{"compound": "TiC", "space_group": "Fm-3m", "system": "Pd migration by the vacancy mechanism, on C's site, paired with a vacancy of C", "method": "DFT (r2SCAN)", "remark": "not checked against measurements", "solute–vacancy binding enthalpy at 0 K (positive when the pair is bound) [eV]": 0.11}
{"compound": "hexagonal Re", "space_group": "P63/mmc", "system": "vacancy-assisted Ca migration, substitutional on the Re site, paired with V_Re", "method": "optB86b-vdW on r2SCAN geometries", "remark": "not checked against measurements; may not be converged with the cell's size", "solute–vacancy binding enthalpy at 0 K (positive when the pair is bound) [eV]": 1.03}
{"compound": "cubic PtAl2", "space_group": "Fm-3m", "system": "vacancy-assisted Mg migration, substitutional on the Al site, paired with V_Al", "method": "optB86b-vdW on r2SCAN geometries", "remark": "not checked against measurements", "solute–vacancy binding enthalpy at 0 K (positive when the pair is bound) [eV]": 0.07}
{"compound": "hexagonal NbSi2", "space_group": "P6222", "system": "vacancy-assisted Rh migration, substitutional on the Nb site, paired with V_Nb", "method": "DFT (r2SCAN)", "remark": "not checked against measurements", "solute–vacancy binding enthalpy at 0 K (positive when the pair is bound) [eV]": 0.37}
{"compound": "cubic Mo3Al", "space_group": "Pm-3n", "system": "vacancy-assisted K migration, substitutional on the Mo site, paired with V_Mo", "method": "optB86b-vdW on r2SCAN geometries", "remark": "not checked against measurements", "solute–vacancy binding enthalpy at 0 K (positive when the pair is bound) [eV]": 2.51}
{"compound": "trigonal Ta2C", "space_group": "P-3m1", "system": "vacancy-assisted Li migration, substitutional on the Ta site, paired with V_Ta", "method": "RPBE on r2SCAN geometries", "remark": "not checked against measurements", "solute–vacancy binding enthalpy at 0 K (positive when the pair is bound) [eV]": 1.04}
{"compound": "orthorhombic TiSi2", "space_group": "Cmcm", "system": "vacancy-assisted Re migration, Ti-site substitution plus Ti vacancy, a < c < b cell convention", "method": "RPBE on r2SCAN geometries", "remark": "not checked against measurements", "solute–vacancy binding enthalpy at 0 K (positive when the pair is bound) [eV]": 0.31}
{"compound": "cubic RuSi", "space_group": "Pm-3m", "system": "vacancy-assisted Sc migration, substitutional on the Ru site, paired with V_Ru", "method": "DFT (r2SCAN)", "remark": "not checked against measurements; may not be converged with the cell's size", "solute–vacancy binding enthalpy at 0 K (positive when the pair is bound) [eV]": 0.43}
{"compound": "hexagonal ZrB2", "space_group": "P6/mmm", "system": "vacancy-assisted Nb migration, substitutional on the Zr site, paired with V_Zr", "method": "RPBE on r2SCAN geometries", "remark": "not checked against measurements; may not be converged with the cell's size", "solute–vacancy binding enthalpy at 0 K (positive when the pair is bound) [eV]": 0.33}
{"compound": "TaSi2", "space_group": "P6222", "system": "Ir migration by the vacancy mechanism, on Si's site, paired with a vacancy of Si", "method": "DFT (r2SCAN)", "remark": "not checked against measurements", "solute–vacancy binding enthalpy at 0 K (positive when the pair is bound) [eV]": 0.53}
{"compound": "hexagonal VN", "space_group": "P-6m2", "system": "vacancy-assisted Cd migration, substitutional on the N site, paired with V_N", "method": "optB86b-vdW on r2SCAN geometries", "remark": "not checked against measurements; a structure wasn't relaxed in its final electronic state; the host rearranges differently round the pair and the lone vacancy", "solute–vacancy binding enthalpy at 0 K (positive when the pair is bound) [eV]": 1.20}
{"compound": "ZrC", "space_group": "Fm-3m", "system": "Re migration by the vacancy mechanism, on Zr's site, paired with a vacancy of Zr", "method": "PBEsol on r2SCAN geometries", "remark": "not checked against measurements", "solute–vacancy binding enthalpy at 0 K (positive when the pair is bound) [eV]": 1.26}
{"compound": "tetragonal Ti2N", "space_group": "P42/mnm", "system": "vacancy-assisted In migration, substitutional on the Ti site, paired with V_Ti", "method": "DFT (r2SCAN)", "remark": "not checked against measurements; the host rearranges differently round the pair and the lone vacancy", "solute–vacancy binding enthalpy at 0 K (positive when the pair is bound) [eV]": 1.11}
{"compound": "tetragonal Nb4N3", "space_group": "I4/mmm", "system": "vacancy-assisted La migration, substitutional on the Nb site, paired with V_Nb", "method": "RPBE on r2SCAN geometries", "remark": "not checked against measurements", "solute–vacancy binding enthalpy at 0 K (positive when the pair is bound) [eV]": 0.09}
{"compound": "tetragonal Ru2Al3", "space_group": "I4/mmm", "system": "vacancy-assisted Au migration, substitutional on the Ru site, paired with V_Ru", "method": "PBEsol on r2SCAN geometries", "remark": "not checked against measurements", "solute–vacancy binding enthalpy at 0 K (positive when the pair is bound) [eV]": 0.27}
{"compound": "cubic NiSi2", "space_group": "Fm-3m", "system": "vacancy-assisted Be migration, substitutional on the Si site, paired with V_Si", "method": "PBEsol on r2SCAN geometries", "remark": "not checked against measurements", "solute–vacancy binding enthalpy at 0 K (positive when the pair is bound) [eV]": -0.15}